Calculations on the reaction O-H* + MoO2Cl2 → O-MoO2Cl* + HCl (first ligand exchange) on hydroxylated wurtzite ZnO(0001), with 5.6 bridging OH per nm² (1.08 nm² cell) with r2SCAN+rVV10 (remark: not checked against measurements; the polar slab has an unscreened field) yield an energy of reaction between isolated reactants and isolated products of -1.59 eV, a reaction energy for the lowest-energy site found, between separated reactants and separated products of -1.97 eV, a product-complex energy relative to the separated reactants (products adsorbed, not yet desorbed) of -1.93 eV and an energy cost of desorbing the gaseous product from the surface of 0.35 eV. With optB88-vdW//rev-vdW-DF2, we obtain for the reaction H2O* + I* → HI* + OH* on Si-terminated PtSi(011) (axes b < a < c) (remark: not checked against measurements) a reaction energy relative to isolated adsorbed species, without coadsorbate interactions of 0.29 eV. Calculations on the reaction Ru(chd)(CO)3 → Ru(chd)(CO)2* + CO (Ru(chd)(CO)3 = tricarbonyl(1,3-cyclohexadiene)ruthenium) at a full inhibitor layer of trimethoxy(propyl)silane (bound by Si(nPr)(OMe)3 + H* → SiC5H13O2* + CH4O; 2.8 per nm²), less one molecule per cell, on a-SiO2 slab with 4.1 surface OH per nm² (1.45 nm² surface unit cell) with optB88-vdW//r2SCAN+rVV10 (remark: not checked against measurements; one patch of a glass that a learned potential made; the separated products may be too high; the slab has a lower form) yield a ΔE, separated reactants → separated products of 0.57 eV. Calculations on formation of cyclo[CCCH2CH2CCHCH2CH]* and H* from cyclo[CCCH2CH2CHCHCH2CH]* on the Ru(0001) facet with RPBE//rev-vdW-DF2 (remark: not checked against measurements) yield a reaction energy relative to isolated adsorbed species, without coadsorbate interactions of -0.08 eV. With r2SCAN+rVV10, we obtain for the reaction [C6H6N]* + HfCl4 → Cl* + [C6H6N]HfCl3 at a full inhibitor layer of aniline (bound by aniline + OH* → C6H6N* + H2O; 4.3 per nm²), less one molecule per cell, on a-InGaZnO4 slab with 6.9 surface OH per nm² (1.16 nm² surface unit cell) (remark: not checked against measurements; one patch of a glass that a learned potential made; the slab has a lower form) a reaction energy before product desorption, relative to the separated reactants of -0.60 eV. Calculations on H–P bond cleavage (PH* → H* + P*) on the Si termination of hexagonal MoSi2(10-11) with optB88-vdW//rev-vdW-DF2 (remark: not checked against measurements) yield a reaction energy relative to isolated adsorbed species, without coadsorbate interactions of -0.69 eV. Calculations on the reaction [C2H5O]* + HfCl4 → Cl* + [C2H5O]HfCl3 at a full inhibitor layer of ethanol (bound by EtOH + OH* → C2H5O* + H2O; 5.9 per nm²), less one molecule per cell, on amorphous HfO2 with 6.7 OH per nm² (1.19 nm² cell) with rev-vdW-DF2//r2SCAN+rVV10 (remark: not checked against measurements; one patch of a glass that a learned potential made; the separated products may be too high) yield a ΔE, separated reactants → separated products of -0.45 eV. With optB88-vdW//r2SCAN+rVV10, we obtain for the reaction O-H* + Mo(cht)(CO)3 → O-Mo(CO)3(cht·H)* (Mo(cht)(CO)3 = tricarbonyl(cycloheptatriene)molybdenum) on a-TiO2 slab with 4.1 surface OH per nm² (1.46 nm² surface unit cell) (remark: not checked against measurements; one patch of a glass that a learned potential made) a reaction energy before product desorption, relative to the separated reactants of -1.09 eV. With rev-vdW-DF2, we obtain for *CH3CH → *CH3C + *H on Al3Ta(110) (Al-terminated) (remark: not checked against measurements) a reaction energy relative to isolated adsorbed species, without coadsorbate interactions of 0.56 eV. Calculations on the reaction H* + H* → H2(g) (recombinative desorption) at two bonded surface atoms (Ga-H and N-H) on In0.25Ga0.75N (10-10) surface, otherwise clean (surface cell area 1.39 nm²) with RPBE//r2SCAN+rVV10 (remark: not checked against measurements; one random arrangement of the alloy) yield a reaction energy ΔE_r to the isolated products of 1.53 eV, a reaction energy ΔE before by-product desorption, products adsorbed of 1.58 eV and an energy cost of desorbing the gaseous product from the surface of -0.05 eV. Calculations on the reaction IrCp(CO)2* → Ir(CO)2* + (Cp)* on Ir(111) with RPBE//rev-vdW-DF2 (remark: this method puts whole depositions too far uphill) yield a reaction energy relative to isolated adsorbed species, without coadsorbate interactions of -0.46 eV. Calculations on HCOOH* + I* → HCOO* + HI* on Mo(110) with rev-vdW-DF2 (remark: not checked against measurements) yield a reaction energy relative to isolated adsorbed species, without coadsorbate interactions of 1.30 eV. Calculations on the reaction tmeda* → CH3N(CH3)CH2CHN(CH3)CH3* + H* on Ni/Si-terminated NiSi(010) (axes b < a < c) (tmeda: tetramethylethylenediamine) with RPBE//rev-vdW-DF2 (remark: not checked against measurements) yield a reaction energy relative to isolated adsorbed species, without coadsorbate interactions of -0.55 eV. With rev-vdW-DF2//r2SCAN+rVV10, we obtain for the reaction O-H* + Ru(EtCp)2 → O-Ru(EtCp)* + EtCpH (Ru(EtCp)2 = bis(ethylcyclopentadienyl)ruthenium) at a full inhibitor layer of butylphosphonic acid (bound by BuPO3H2 + OH* → PC4H10O3* + H2O; 4.7 per nm²), less one molecule per cell, on amorphous Ta2O5 with 4.7 OH per nm² (1.27 nm² cell) (remark: not checked against measurements; one patch of a glass that a learned potential made; the reference layer relaxed to a lower form; the slab has a lower form) a reaction energy before product desorption, relative to the separated reactants of 1.86 eV. With r2SCAN+rVV10//rev-vdW-DF2, we obtain for the dissociation of BH2OC(CF3)(CHC(CF3)(O))* into hfac* and BH2* on the Rh(111) surface (hfac: hexafluoroacetylacetonate) (remark: not checked against measurements; a bond is so stretched that an adsorbate may be little more than its pieces; the slab's lower magnetic state isn't used) a reaction energy relative to isolated adsorbed species, without coadsorbate interactions of 0.14 eV. With r2SCAN+rVV10//rev-vdW-DF2, we obtain for *CH3CNCH2 → *CH2CNCH2 + *H on theta-CuAl2(001) (Al-terminated) (remark: not checked against measurements; the surface itself rearranges) a reaction energy relative to isolated adsorbed species, without coadsorbate interactions of 0.16 eV. Calculations on *MoO(OH)Br2 → *MoO2Br2 + *H on Mo3Si(110) (Si-terminated) with RPBE//rev-vdW-DF2 (remark: this method puts whole depositions too far uphill) yield a reaction energy relative to isolated adsorbed species, without coadsorbate interactions of 0.14 eV. With HSE06-D3(BJ)//r2SCAN+rVV10, we obtain for the reaction CF3C2H4SH → C3H4F3S* + H* (by S-H scission) on a-Al2O3 slab with 7.2 surface OH per nm² (1.11 nm² surface unit cell) (remark: not checked against measurements; one patch of a glass that a learned potential made; the slab has a lower form) a reaction energy before product desorption, relative to the separated reactants of -0.58 eV. With HSE06-D3(BJ)//r2SCAN+rVV10, we obtain for the reaction N (adatom) + Ge (top layer) → N (top layer) + Ge (adatom) (an adatom's exchange into the top layer) on clean Si(001)-2×1, with its top layer of Ge (2.36 nm² cell) (remark: not checked against measurements) a reaction energy (ΔE_rxn) of -0.98 eV and a ΔE to the best-site product found of -1.01 eV. Calculations on HI* dissociation to H* and I* on the N/Ti-terminated TiN(100) surface with rev-vdW-DF2 (remark: not checked against measurements) yield a reaction energy relative to isolated adsorbed species, without coadsorbate interactions of -1.23 eV. With RPBE//rev-vdW-DF2, we obtain for the bond scission of adsorbed CH3CH that gives CH3* and CH* on the Si-terminated (110) surface of Mo5Si3 (remark: not checked against measurements) a reaction energy relative to isolated adsorbed species, without coadsorbate interactions of 0.16 eV. Calculations on the reaction Al(CH3)* → Al* + CH3* on Al-terminated γ-TiAl(110) with RPBE//rev-vdW-DF2 (remark: this method puts whole depositions too far uphill) yield a reaction energy relative to isolated adsorbed species, without coadsorbate interactions of 1.13 eV. With rev-vdW-DF2//r2SCAN+rVV10, we obtain for the etch step (*N)3Si(NH2) + HF(g) → (*N)2SiF(NH2) + *NH (HF breaking the Si-N back bond) on a-Si3N4 (NH2 areal density = 4.3 nm⁻², NH areal density = 4.3 nm⁻²) (Si center with Si-N distances of 1.73, 1.73, 1.79 and 1.79 Å before reaction, 1.79 Å bond cleaved, 1.16 nm² simulation cell) (remark: not checked against measurements; its edge-sharing tetrahedra may be unusually reactive; one patch of a glass that a learned potential made; one site of one small amorphous model; the surface is metastable, as it has a lower form) an E(product) − E(separated reactants) of -1.60 eV. Calculations on the loss of one O atom from adsorbed WOCl2 to the W(110) surface, leaving WCl2* and O* with rev-vdW-DF2 (remark: this method puts whole depositions too far uphill) yield a reaction energy relative to isolated adsorbed species, without coadsorbate interactions of -0.92 eV.